Crystal & System & Theory & Remark & ΔI$_{IR}$ gained per cell (equal-height single line) [km/mol] \\
\hline
Si(100)-(2×1), with one H on each dimer atom & gain peak (mostly the rock of CH3 bonded to C) in the infrared difference spectrum (after less before, reacting groups only, field normal to the surface, 20 cm-1 line width) of the step Si-H* + Hf(NEtMe)4 → Si-NEtMe* + HfH(NEtMe)3, 1.2 nm² cell & r²SCAN+rVV10 & not checked against measurements; this method's intensities are noisy on Si and Ge, and weak ones by twofold or more; the product may have lower forms & 26 \\
OH-terminated α-cristobalite SiO$_{2}$(101) with 4.9 single Si-OH groups per nm² & gain peak (mostly the symmetric C-H stretch of CH3 bonded to O) in the infrared difference spectrum (after less before, reacting groups only, field normal to the surface, 20 cm-1 line width) of the step O-H* + Hf(OMe)4 → O-Hf(OMe)3* + MeOH, cell area 1.6 nm² & r²SCAN+rVV10 & not checked against measurements; the product may have lower forms & 93 \\